BaGe2Te3 [P-3m1], on the lattice of BaSn2Te3 by HSE06 -> me* 0.23 m_e
Al6Se5S [P3m1], -3% isotropic strain within the (0001) plane by LDA -> me* 0.53 m_e
Zn2CaO3 [P3m1], pressurized to 3 GPa by GLLB-SC -> me* 0.33 m_e
CsIO3 [R3m], -2.4% biaxial (0001) strain at constant perpendicular cell length by PBEsol (remark: doubtful: two programs disagree under PBEsol) -> me* 0.45 m_e
YOI [R-3m] by LDA -> me* 1.27 m_e
CaLu2O4 [Fd-3m] by LDA (VWN) -> me* 0.38 m_e
As2SO2 [C2], +3% isotropic strain within the (001) plane by r²SCAN+D3(BJ) -> me* 0.84 m_e
Sn2SrRb2S4 [C2/m], +2% biaxial (001) strain at constant perpendicular cell length by WC -> me* 0.43 m_e